According to r2SCAN+rVV10, a ferroelectric o-phase (Pca21) HfO2 (001) layer between two grounded Mo (110) contacts (8 cation planes thick, bcc Mo strained to fit the film, abrupt single-domain model, polarization counted from cubic fluorite, polarized from bottom to top, with one O moved from the film's outermost layer into the electrode at the top interface, one per 79 Å², neutral cell) (remark: not checked against measurements) has a number of electrons that the defect gives the bottom electrode's own atoms (Bader) of 0.03, a number of electrons that the defect gives the top electrode's own atoms (Bader) of -0.68, a Bader charge of the moved O of -1.15 e and a depth of the moved O past the electrode's first metal plane of 1.04 Å.
According to r2SCAN+rVV10, a shorted capacitor of polar (Pca21) Hf0.5Zr0.5O2 (001) between Hf-ended HfN(111) electrodes (8 cation planes thick, ordered alloy, rock-salt HfN strained to fit the film, abrupt single-domain model, polarization counted from cubic fluorite, polarized from bottom to top, with one O moved from the film's outermost layer into the electrode at the bottom interface, one per 79 Å², neutral cell) (remark: not checked against measurements; the electrode is strained by up to 5.3%; the film became distorted at an interface) has a number of electrons that the defect gives the bottom electrode's own atoms (Bader) of -0.17, a number of electrons that the defect gives the top electrode's own atoms (Bader) of -0.22, a Bader charge of the moved O of -1.20 e and a depth of the moved O past the electrode's first metal plane of 1.96 Å.